Computed values

Sn3Ge3N8 in R-3m, neutral Sn vacancy, 28-atom cell | PBEsol | average outward displacement of the defect's nearest neighbors 0.102 Å | maximum host-atom displacement 0.149 Å
half-Heusler ScAuSn in F-43m, (110) surface, 20.7 Å film | HSE06 (remark: doubtful) | electron work function 3.99 eV
LuNi<sub>2</sub>B<sub>2</sub>C in I4/mmm | PET-OMat-S (machine-learned potential) | mean atomic volume 10.5 A^3/atom
(010)-oriented GaAlAsP surface in Cm, 17.7 Å film | r²SCAN+D4 | CBM depth below vacuum 4.23 eV
NiSi, (010)-cut slab, about 10 Å thick, with Co for the outermost Ni | AM05 | net magnetization 0.01 μ_B/atom
(111)-oriented Cu3Au-type ZrIr<sub>3</sub> surface, 6.9 Å film | PBEsol | theoretical band gap E<sub>g</sub> 0.00 eV
In<sub>4</sub>AlSb<sub>5</sub> in Imm2 | PBEsol | mean atomic volume 33.5 A^3/atom
Ta<sub>2</sub>TiC<sub>3</sub> in Immm, Ti<sub>Ta</sub><sup>0</sup> defect, 30-atom cell, from the pure elements | PBEsol | formation enthalpy -0.56 eV
(110)-oriented HfWCo surface in Fmmm, 8.5 Å film | PBEsol | electron work function 4.33 eV
TiGe2O6 in C2/c, (001) surface, 5.2 Å film | HSE06 | theoretical direct band gap 4.603 eV
In<sub>2</sub>Al<sub>3</sub>As<sub>5</sub> in R3m, Te<sub>As</sub> defect (site 3 of 5), 20% Te | LDA | cell parameter a 4.190 Å | length of lattice vector c 51.06 Å | ⟨d<sub>NN</sub>⟩ (dopant site, 4-fold coordination) 2.683 Å | relative change in mean atomic volume 5.964 %
(11-20)-oriented LaCuGe surface in P6<sub>3</sub>/mmc, 4.3 Å film | PBEsol | theoretical band gap E<sub>g</sub> 0.00 eV
TaWMo<sub>2</sub>Se<sub>8</sub> in Pmm2 | GFN1-xTB (tight binding) | mean density of states in a window of roughly ±0.4 eV centred on E<sub>F</sub> 0.294 states/eV per atom
(010)-oriented InGaSb<sub>2</sub> surface in Cm, 14.1 Å film | r2SCAN | mean density of states in a window of roughly ±0.2 eV centred on E<sub>F</sub> 0.376 states/eV per atom
(010)-oriented Ga<sub>2</sub>AlP<sub>3</sub> surface in Imm2, 17.5 Å film | PBE+D3(BJ) | theoretical band gap E<sub>g</sub> 1.13 eV
monoclinic GaTe, 2D form, 2 layers | MACE-MPA-0+D3(BJ) (machine-learned potential) | energy of cleavage 0.34 J/m^2
Cd<sub>2</sub>Sn<sub>2</sub>AsP<sub>3</sub> in C2 | LDA (remark: doubtful: the gap is so narrow that the bands may be inverted) | hole conductivity effective mass (directional harmonic mean) 0.065 mₑ
MnFePt6 in Fm-3m | PBEsol (remark: not the ground state) | heat of formation -0.25 eV atom⁻¹
HfWN<sub>2</sub> in P3, Vac<sub>W</sub><sup>0</sup> defect (site 3 of 3), 36-atom cell, from the pure elements | SevenNet-l3i5 (machine-learned potential) | formation enthalpy 0.51 eV
CdHgSTe in R3m, (11-20) surface, 6.7 Å film | HSE06+D3(BJ)-ATM | ionization energy 5.93 eV
(010)-oriented LiTaO<sub>3</sub> surface in Cmcm, 3.8 Å film | PBEsol | electron work function 5.58 eV
(010)-oriented WMn surface in Cmm2, 6.4 Å film | PBEsol | electron work function 4.87 eV
AlBNAs in R3m, (11-20) surface, 9.8 Å film | LDA | ionization energy 4.92 eV
Zr<sub>2</sub>W<sub>3</sub>Ti<sub>3</sub>Si<sub>8</sub> in Pmm2 | WC | theoretical band gap E<sub>g</sub> 0.00 eV
Zn6SeSTe4 in C222, no. 21 | PBE | heat of formation -0.53 eV atom⁻¹
MgNi4S6 in R-3, (0001) surface, 10.7 Å film | MACE-MPA-0 (machine-learned potential) | γ<sub>surf</sub> 0.90 J/m^2
MgCd<sub>2</sub>ZnO<sub>4</sub> in P3m1, Ga<sub>Cd</sub> defect (site 1 of 2), 1 in 8 | LDA (remark: doubtful: it includes the strain energy of another functional's geometry) | energy of substitution -2.11 eV
CdPb<sub>2</sub>Br<sub>6</sub>, 2D form | PBEsol | average in-plane Young's modulus Y<sub>2D</sub> 16.93 N/m
Cs<sub>2</sub>PbGeI<sub>2</sub>Br<sub>4</sub> in I4/mmm | PBE | hole conductivity effective mass (directional harmonic mean) 0.065 mₑ
(010)-oriented Sc<sub>4</sub>AlInN<sub>6</sub> surface in Cmmm, 6.7 Å film | LDA (VWN) (remark: doubtful: it includes the strain energy of another functional's geometry) | γ<sub>surf</sub> 1.33 J/m^2
TaNb<sub>3</sub>As<sub>6</sub>P<sub>2</sub> in Cm | MACE-MPA-0 (machine-learned potential) | mean atomic volume 17.6 A^3/atom
MoGeSi in Cmcm | PBE | incompressibility 183 GPa